Calculated properties

At the rev-vdW-DF2//r2SCAN+rVV10 level, the reaction Ru(tmm)(CO)3 → Ru(tmm)(CO)2* + CO (Ru(tmm)(CO)3 = tricarbonyl(trimethylenemethane)ruthenium) at a full inhibitor layer of 1,3-diisopropylimidazol-2-ylidene (bound by IiPr + H* → C9H17N2*; 0.7 per nm²) on amorphous SiO2 with 4.1 OH per nm² (1.45 nm² cell) (remark: not checked against measurements; an unconfirmed saddle; one patch of a glass that a learned potential made; the slab has a lower form) shows a transition-state energy (relative to the separated reactants) of 1.13 eV, an activation barrier (from the adsorbed state) of 1.73 eV and a shift of the transition-state energy by the inhibitor (inhibited less uninhibited surface, each at its best site) of 0.04 eV.